Computed values

Formula, Symmetry, Theory, Remark, Result
InV5O8, C2/m, r2SCAN meta-GGA, -, largest atomic moment 1.54 μB; magnetisation 0.00 T; lead of parallel spins over the best other order -85 meV per magnetic atom
Ta7Nb6Te26, Ama2, r2SCAN+rVV10, the magnetic order is undecided, largest atomic moment 0.71 μB; magnetisation 0.05 T; size of the spin polarisation at Fermi level 6 %; lead of parallel spins over the best other order -5 meV per magnetic atom
La, C2/m, r2SCAN+rVV10, the magnetic order is undecided, largest atomic moment 0.12 μB; magnetisation 0.00 T; size of the spin polarisation at Fermi level 0.00 %; lead of parallel spins over the best other order -1.1 meV per magnetic atom
Ba4Mn4(P2NO6)(P2O7)3, P1, r2SCAN+U, -, largest atomic moment 4.17 μB; magnetisation 0.18 T; lead of parallel spins over the best other order -1.5 meV per magnetic atom
FeRuRhGe, F-43m, r2SCAN meta-GGA, -, largest atomic moment 3.32 μB; magnetisation 1.01 T; size of the spin polarisation at Fermi level 43 %; lead of parallel spins over the best other order 147 meV per magnetic atom
LiAg24Ca7F48, P1, r2SCAN meta-GGA, the magnetic order is undecided, largest atomic moment 0.53 μB; magnetisation 0.07 T; lead of parallel spins over the best other order -6 meV per magnetic atom
CoNi3Ga4, Im-3m, r2SCAN meta-GGA, -, largest atomic moment 1.36 μB; magnetisation 0.21 T; size of the spin polarisation at Fermi level 18 %; lead of parallel spins over the best other order 10 meV per magnetic atom
MoFeSi, Pnma, r2SCAN+rVV10, -, largest atomic moment 2.40 μB; magnetisation 0.00 T; size of the spin polarisation at Fermi level 0.00 %; lead of parallel spins over the best other order -32 meV per magnetic atom
Th2CoSi3, P6/mmm, r2SCAN meta-GGA, the magnetic order is undecided, largest atomic moment 0.29 μB; magnetisation 0.00 T; size of the spin polarisation at Fermi level 0.00 %; lead of parallel spins over the best other order -1 meV per magnetic atom
Pr3Fe2Sb6, P2/c, r2SCAN meta-GGA, 4f moments left out, largest atomic moment 2.96 μB; magnetisation 0.00 T; size of the spin polarisation at Fermi level 0.00 %; lead of parallel spins over the best other order -93 meV per magnetic atom
GdSI, Pmmn, r2SCAN+rVV10, -, largest atomic moment 6.97 μB; magnetisation 0.00 T; lead of parallel spins over the best other order -3 meV per magnetic atom
TaVO4, I41md, r2SCAN+U, -, largest atomic moment 1.54 μB; magnetisation 0.35 T; lead of parallel spins over the best other order 6 meV per magnetic atom
CsNb6W3Si18N36, P-6m2, r2SCAN meta-GGA, the magnetic order is undecided, largest atomic moment 0.21 μB; magnetisation 0.01 T; size of the spin polarisation at Fermi level 62 %
Ba5SrFe4O12, Cmmm, r2SCAN+U, -, largest atomic moment 3.74 μB; magnetisation 0.00 T; lead of parallel spins over the best other order -171 meV per magnetic atom
CaHf2Be3, R-3m, r2SCAN meta-GGA, -, largest atomic moment 0.16 μB; magnetisation 0.00 T; size of the spin polarisation at Fermi level 0.00 %
Y4MgI, P-6m2, r2SCAN meta-GGA, -, largest atomic moment 0.13 μB; magnetisation 0.04 T; size of the spin polarisation at Fermi level 9 %; lead of parallel spins over the best other order 25 meV per magnetic atom